Calculated properties

Task: estimate the LDA result for Sc3As2S (Immm) (at 10 GPa).
Answer: N(E) within ~0.2 eV of E<sub>F</sub> 0.271 states/eV per atom

Task: estimate the PBEsol result for tetragonal BeCdGe<sub>2</sub>Bi<sub>4</sub> (I-4, No. 82).
Answer: N(E) within ~0.2 eV of E<sub>F</sub> 0.136 states/eV per atom, Hill shear modulus 17.33 GPa, modulus of elasticity (Hill average) 45.92 GPa, elastic stiffness constant C<sub>11</sub> 58.28 GPa, elastic stiffness constant C<sub>12</sub> 36.73 GPa and elastic stiffness constant C<sub>13</sub> 35.68 GPa